## ErLaMg2 (No. 225)
SevenNet-0 (machine-learned potential) results
volume: 28.7 Å³/atom

## Y2Ag2Cd3 (C2/m)
PET-OMat-S (machine-learned potential) results
volume: 23.2 Å³/atom

## In3SSe2 (No. 156)
r²SCAN+D3(BJ) results
volume: 28.5 Å³/atom

## Al2B4NAs5 (Cm)
DFT-PBEsol results
volume: 14.7 Å³/atom